Calculated properties

Crystal  Symmetry  System  Theory  Remark  Total magnetic moment per cell [μ_B]  Maximum site-projected spin moment [μ_B]
NbAlSr2O6  Fm-3m  In replacing Nb, 1/4 substitution  DFT-PBEsol  doubtful: the moment doesn't fit the electron count, so bands are partly filled on this k-mesh  1.193  0.082
Ga3Al2N4P  Cm  Mg substituting for Al (site 1 of 2), 1 in 6  DFT-PBEsol  doubtful  0.110  0.021